DFT results

cubic PdYZn4 [No. 216], Ta_Y, 1 in 4 by DFT (r2SCAN) → density of electronic states g(E) within roughly 0.4 eV on either side of the Fermi level 0.396 states/eV per atom
PtPdNi2 [P4/mmm], neutral Ni vacancy, 32-atom cell by DFT-PBEsol → density of electronic states g(E) within roughly 0.4 eV on either side of the Fermi level 1.505 states/eV per atom, spin polarization around the Fermi energy -42.10 %, largest single-site spin moment (m_max) 0.821 μB
trigonal Bi2CuY6 [No. 157] by DFT (r2SCAN) (remark: doubtful: two programs disagree under PBEsol) → density of electronic states g(E) within roughly 0.4 eV on either side of the Fermi level 0.690 states/eV per atom
cubic Nb6RhW [No. 200], Mo_W, 1 in 4 by r2SCAN+rVV10 → density of electronic states g(E) within roughly 0.4 eV on either side of the Fermi level 0.935 states/eV per atom
tetragonal ordered Ta0.5Nb0.5Mo3 [No. 123] by r2SCAN+rVV10 → density of electronic states g(E) within roughly 0.4 eV on either side of the Fermi level 0.487 states/eV per atom
cubic RhSnZr6 [No. 200], Zr_Sn^0, 32-atom cell by rVV10 → density of electronic states g(E) within roughly 0.4 eV on either side of the Fermi level 1.213 states/eV per atom
tetragonal Se3Y4Zn [No. 139], Vac_Se^0 (site 1 of 2), 32-atom cell by SCAN+rVV10 → density of electronic states g(E) within roughly 0.4 eV on either side of the Fermi level 0.509 states/eV per atom
tetragonal Ag3Cu4Hf4Pd [No. 107] by DFT (r2SCAN) → density of electronic states g(E) within roughly 0.4 eV on either side of the Fermi level 0.431 states/eV per atom, Hill shear modulus 41.53 GPa, Hill Young's modulus EH 113.7 GPa, highest Gamma-point phonon wavenumber of the calculated cell 186.8 cm^-1, mixing energy relative to HfPdCu and HfAgCu in the P4/mmm structure -7.137 meV atom⁻¹, ν (Hill average) 0.369
Y3RhGa3Si2 [P31m], neutral Ga-on-Y antisite, 27-atom cell by vdW-DF3-opt1 → density of electronic states g(E) within roughly 0.4 eV on either side of the Fermi level 0.353 states/eV per atom
tetragonal Al2Ga2La [No. 139], Ge_Al, 10% Ge by DFT-PBEsol → density of electronic states g(E) within roughly 0.4 eV on either side of the Fermi level 0.429 states/eV per atom
orthorhombic ordered In0.6Ga0.4P0.2Sb0.8 [No. 44] by WC → density of electronic states g(E) within roughly 0.4 eV on either side of the Fermi level 0.063 states/eV per atom
tetragonal In5Ti2 [No. 127], Hf_Ti, 1 in 8 by HSE03 → density of electronic states g(E) within roughly 0.4 eV on either side of the Fermi level 0.532 states/eV per atom
Ti4AgC3 [P63/mmc], Au substituting for Ag, 25% Au by DFT (r2SCAN) → density of electronic states g(E) within roughly 0.4 eV on either side of the Fermi level 0.423 states/eV per atom
orthorhombic CHfTi2 [No. 65], Vac_Ti^0, 36-atom cell by hybrid DFT (HSE06) → density of electronic states g(E) within roughly 0.4 eV on either side of the Fermi level 0.582 states/eV per atom
rhombohedral NP2W3 [No. 155] by DFT-PBEsol → density of electronic states g(E) within roughly 0.4 eV on either side of the Fermi level 0.543 states/eV per atom, Hill shear modulus 98.47 GPa, Hill Young's modulus EH 264.8 GPa, highest Gamma-point phonon wavenumber of the calculated cell 440.7 cm^-1, mixing energy relative to WN and WP in the P-6m2 structure 230.7 meV atom⁻¹, ν (Hill average) 0.345
NiCu6Zn [P4/mmm], neutral Ni-on-Zn antisite, 32-atom cell by hybrid DFT (HSE06) → density of electronic states g(E) within roughly 0.4 eV on either side of the Fermi level 0.239 states/eV per atom
hexagonal Ga4MgYb [No. 187] by DFT (r2SCAN) (remark: doubtful) → density of electronic states g(E) within roughly 0.4 eV on either side of the Fermi level 1.064 states/eV per atom
Ga6N2PAs3 [P1] by SOGGA → density of electronic states g(E) within roughly 0.4 eV on either side of the Fermi level 0.074 states/eV per atom
cubic La4PoTe3 [No. 221] by LDA+SOC → density of electronic states g(E) within roughly 0.4 eV on either side of the Fermi level 0.795 states/eV per atom
tetragonal HfIn2 [No. 141] by r2SCAN+SOC → density of electronic states g(E) within roughly 0.4 eV on either side of the Fermi level 0.351 states/eV per atom
triclinic Cu3Mo2O9 [No. 2], Cr_Mo (site 2 of 2), 1 in 4 by DFT-PBEsol (remark: doubtful: the moment doesn't fit the electron count, so bands are partly filled on this k-mesh) → density of electronic states g(E) within roughly 0.4 eV on either side of the Fermi level 0.237 states/eV per atom, spin polarization around the Fermi energy 13.90 %, net magnetic moment of the simulation cell (spin only) 3.838 μB, largest single-site spin moment (m_max) 0.526 μB
trigonal CuMg3PtY3Zn [No. 143] by DFT-PBEsol → density of electronic states g(E) within roughly 0.4 eV on either side of the Fermi level 0.777 states/eV per atom
rhombohedral InSc2Se [No. 166], Sn_In, 1 in 7 by hybrid DFT (HSE06) → density of electronic states g(E) within roughly 0.4 eV on either side of the Fermi level 0.373 states/eV per atom
Mg9InGa2 [P4/mmm] by DFT (LDA) → density of electronic states g(E) within roughly 0.4 eV on either side of the Fermi level 0.365 states/eV per atom